Calculated properties

rev-vdW-DF2 gives triclinic LiMoOCl<sub>2</sub>F<sub>3</sub> (P-1) a net magnetization of 0.00 Bohr magnetons per atom. DFT-r2SCAN gives tetragonal Mg<sub>4</sub>PdPt (I422) a net magnetization of 0.00 Bohr magnetons per atom. r2SCAN+U predicts that tetragonal LiNi<sub>2</sub>O<sub>4</sub> (I4<sub>1</sub>/amd) (remark: the magnetic order is undecided) has a net magnetization of 0.14 Bohr magnetons per atom. DFT-r2SCAN predicts that InNb2O6 (C2/m) has a net magnetization of 0.00 Bohr magnetons per atom. DFT-r2SCAN predicts that hexagonal LiLu<sub>2</sub>CH<sub>3</sub> (P6<sub>3</sub>/mmc) has a net magnetization of 0.00 Bohr magnetons per atom. HSEsol predicts that monoclinic ordered In<sub>0.2</sub>Ga<sub>0.4</sub>Al<sub>0.4</sub>Sb (C2) has a net magnetization of 0.00 Bohr magnetons per atom. DFT (LDA) predicts that cubic Ir<sub>2</sub>Si (Fm-3m) has a net magnetization of 0.00 Bohr magnetons per atom. DFT-r2SCAN predicts that tetragonal TiReTcTe (P4/nmm) has a net magnetization of 0.00 Bohr magnetons per atom.